DFT results

Q: What does r2SCAN+U give for monoclinic Mn3Sn(PO4)4 (Pm)?
A: The hydrostatic pressure coefficient of the energy gap is -41.2 meV/GPa, the calculated slope of E_g versus the natural logarithm of volume is 1.88 eV, the calculated volume deformation potential of the minimum direct band gap is 3.68 eV, the normalized volume derivative of the magnetic moment, (V/M)(dM/dV) is 0.07 and the bulk modulus −V(∂P/∂V) is 45.6 GPa.

Q: What does r2SCAN+rVV10 shifted to the HSE06 gap give for monoclinic K5EuTaP4 (Cc)?
A: The calculated E_onset − E_g is 0.09 eV, the direct absorption onset at α = 10 μm⁻¹ is 1.93 eV, the 589 nm absorption coefficient due to k-conserving transitions is 6.6 per μm and the η_max of an ideal 0.5 μm thick solar cell (direct transitions only) is 24.5 %.

Q: What does r2SCAN+U shifted to the HSE06 gap give for monoclinic PbNiSi2O6 (C2/c)?
A: The real part of the refractive index at 589 nm with the electric field 28° off the a axis is 1.88, the refractive index n along [010] at λ = 589 nm is 1.91 and the refractive index at 589 nm at 43° to the c axis is 1.95.

Task: estimate the r2SCAN+rVV10 result for monoclinic C22H14O3 (Cc).
Answer: nearest-neighbour C–H distance 1.07 Å, shortest C–C distance 1.20 Å and nearest-neighbour C–O distance 1.24 Å

Q: What does DFT (r2SCAN) give for Ni3SiB (C2/m)?
A: The Ni 3d orbital occupancy per atom is 8.8, the barycentre of the filled part of the Ni 3d band referenced to the Fermi energy is -2.72 eV, the Si 3p orbital occupancy per atom is 3.0, the barycentre of the filled part of the Si 3p band referenced to the Fermi energy is -5.40 eV, the B 2p orbital occupancy per atom is 2.8 and the barycentre of the filled part of the B 2p band referenced to the Fermi energy is -6.03 eV.

Q: What does DFT (r2SCAN) give for monoclinic MgFe3Al9 (C2/m)?
A: The magnetic moment at the Mg site is -0.07 μ_B.

Q: What does r2SCAN+rVV10 give for cubic Rb4PbU3S12 (Im-3m)?
A: The heat of formation is -1.36 eV atom⁻¹.

Task: estimate the r2SCAN+rVV10 result for orthorhombic NbRhTe5 (Cmcm).
Answer: V_zz(Rh) -4.00 ×10²¹ V/m², asymmetry parameter η of the Rh EFG tensor 0.90, V_zz(Nb) -3.09 ×10²¹ V/m², asymmetry parameter η of the Nb EFG tensor 0.15, abs(C_Q) for Nb 23.9 MHz and highest nuclear quadrupole resonance frequency of niobium 3.97 MHz

Task: estimate the DFT (r2SCAN) result for NbNiP2 (P63/mmc).
Answer: abs(C_Q) for Ni 5.06 MHz, highest nuclear quadrupole resonance frequency of nickel 2.53 MHz, V_zz(P) 1.39 ×10²¹ V/m² and asymmetry parameter η of the P EFG tensor 0.00

Q: What does r2SCAN+rVV10 give for tetragonal C10H16N8O3 (I41)?
A: The energy separation between the two highest valence bands is 0.00 eV.

Q: What does DFT (r2SCAN) give for rhombohedral Sc2CS (R-3m)?
A: The CIELAB lightness L* is 68, the CIE a* is -1, the b* is 4 and the C* (CIELAB color) is 4.

Task: estimate the r2SCAN+U result for monoclinic strontium hexahydroxocuprate(II) (P21/c).
Answer: nearest-neighbour O–H distance 0.97 Å, nearest-neighbour Cu–O distance 1.96 Å and nearest-neighbour Sr–O distance 2.50 Å

Task: estimate the DFT (r2SCAN) result for hexagonal HfMnGa (P63/mmc).
Answer: unscreened intraband plasma energy 2.30 eV, lowest plasmon energy ħω_pl 16.38 eV, absorptance averaged over the solar spectrum in the opaque limit 44 %, visible light transmittance of a 10 nm film 24 % and ⟨ε_2^inter⟩ (800–2500 nm) 38

Q: What does DFT (r2SCAN) give for tetragonal La2Sc2As2O (I4/mmm)?
A: The D(E_F) is 0.69 per eV per atom.

Task: estimate the DFT (r2SCAN) result for wadsleyite-type zinc silicate.
Answer: mean atoms-in-molecules (AIM) basin volume for Zn 8.4 Å3, mean atoms-in-molecules (AIM) basin volume for Si 2.9 Å3 and mean atoms-in-molecules (AIM) basin volume for O 12.4 Å3

Task: estimate the DFT (r2SCAN) result for Ba7CaIr2O12 (R32).
Answer: V_zz(Ca) -5.75 ×10²¹ V/m², asymmetry parameter η of the Ca EFG tensor 0.06, abs(C_Q) for Ca 5.67 MHz and highest nuclear quadrupole resonance frequency of calcium 1.22 MHz